First-principles data

| Compound | System | Theory | Remark | Result |
|---|---|---|---|---|
| bare Nb(110) | ordered monolayer of the carboxylic acid C11H5F17O2 (R-COOH → RCOO* + ½ H2, R = 1H,1H,2H,2H-perfluorodecyl), 3.72 molecules per nm², 2 per cell | rev-vdW-DF2 | this kind of calculation missed its lab check; such tilts were far too large; a carboxylate has bent over, and binds through its carbon too | mean tilt of the tails from the surface normal 12.5 degrees |
| missing oxygen atom near the interface of o-Hf0.5Zr0.5O2(100) on a-Al2O3 | site in the amorphous Al2O3 film, 3.9 Å off interface 2, CN = 3 (Al) | hybrid DFT (HSE06) | one site in one model; a nearby site is lower; a lower state of another sort isn't counted; includes a wider rearrangement of the stack; not converged with the cell's size; a lower structure may be missing; this method missed its lab check | transition level above valence band of orthorhombic Hf0.5Zr0.5O2 (+2/0) 4.28 eV; transition level below conduction band of orthorhombic Hf0.5Zr0.5O2 (+2/0) 1.29 eV; transition level above valence band of amorphous Al2O3 (+2/0) 3.95 eV; transition level below conduction band of amorphous Al2O3 (+2/0) 1.49 eV |
| InN(000-1) with H background coverage around the reaction site | reaction C2H5* + H* → C2H6(g) (recombinative desorption) at two neighbouring top atoms (N-C2H5 and N-H), 75% H coverage of the top-layer atoms, lateral cell area 1.30 nm² | RPBE//r2SCAN+rVV10 | r2SCAN+rVV10 missed its lab check on barriers; a spin crossing wasn't calculated | overall barrier (largest rise from any state to a later one, desorption included) 3.50 eV |
| CH3CH2OH(ads) → CH2CH2OH(ads) + H(ads) on Rh(111) with 1.3 nm⁻² of preadsorbed hexafluoroacetylacetonate | 1.57 nm² cell, hfac: hexafluoroacetylacetonate | r2SCAN+rVV10//rev-vdW-DF2 | the same calculation in rev-vdW-DF2 missed its lab check on clean surfaces' barriers; the slab's lower magnetic state isn't used | activation barrier from the adsorbed reactant 0.65 eV; reverse activation barrier from the separately adsorbed products 0.64 eV |